{"compound": "fluorinated (110) surface of rutile SnO2 carrying 4.7 F/nm² in terminal positions and 4.7 F/nm² in bridging positions", "system": "etch step *SnF + *O + HF(g) + H2O(g) → *SnF-F + *O-H + H2O(g), where F is shared with Sn and Sn (HF splitting its H-F bond over SnF and O, with H2O as the proton's relay), periodic surface cell, 1.29 nm² in area", "method": "r²SCAN+rVV10", "remark": "not checked against measurements; other bonds change too; sensitive to the slab's thickness", "best-site net reaction energy including product desorption, relative to the separated reactants [eV]": 0.98}